Calculated properties

Compound; Space group; Case; Method; Result
L12 TiIr3(311); -; 6.9 Å film; DFT-LDA; density of states within about 0.2 eV of the Fermi level 1.012 states/eV per atom
Ru4IrNiAl6; P4mm; neutral Ru vacancy (site 3 of 4), 48-atom cell; DFT-LDA; density of states within about 0.4 eV of the Fermi level 0.520 states/eV per atom